Computed values

When a surface Ir atom (bonded to 9 Ir, and to Mg of the adsorbate; level with the adsorbate-free surface's top heavy atom; one of 2 alike) beside intact adsorbed MgCp2 on clean (111) surface of iridium (adsorption density 0.98 nm⁻²) is calculated with r²SCAN+rVV10 (remark: partly dissociated, with a bond stretched by over 18%), the Ir-Ir bond length (min) is 2.67 Å, the maximum bond distance r_max(Ir–Ir) is 2.79 Å and the Ir(surface)-Mg(adsorbate) bond distance is 2.70 Å.